r2SCAN gives Zr5TaC3 (space group P31m) a theoretical band gap Eg of 0.0 eV.
HSE06 predicts that orthorhombic lutetium gallium oxide Lu₃GaO₆ (space group Cmc2₁) has a theoretical band gap Eg of 5.1 eV.
In the lab, Tl3NbS4 (I-43m) shows a band gap of 2.58 eV. r2SCANh predicts that cubic thallium niobium sulfide Tl₃NbS₄ (space group I4̄3m) has a theoretical band gap Eg of 3.3 eV.
Measurements on CuAlTe2 (I-42d) find a band gap of 2.06 eV (approximate). HSE06 gives chalcopyrite CuAlTe₂ a theoretical band gap Eg of 2.3 eV.
PBE gives tetragonal zirconium ruthenium rhodium arsenide Zr₄Ru₅Rh₂As₆ (space group I4/mmm) a theoretical band gap Eg of 0.0 eV.
HSE06 gives hexagonal rubidium niobium rhenium telluride Rb₂Nb₃Re₃Te₆ (space group P6̄) a theoretical band gap Eg of 0.9 eV.
HSE06 gives tetragonal potassium aluminum hydride KAlH₄ (space group I4₁/a) a theoretical band gap Eg of 5.9 eV.
HSE06 gives HgAu2O4 (space group I41/a) a theoretical band gap Eg of 2.1 eV.